* monoclinic In₆As₂SbP₃ (Cm, no. 8): PET-OMat-S (machine-learned potential) (remark: doubtful: the cell and its end members may not have kept one structure) In₃AsSb₂–In₃AsP₂ mixing energy (Cmc21 endmembers as reference) 22.18 meV/atom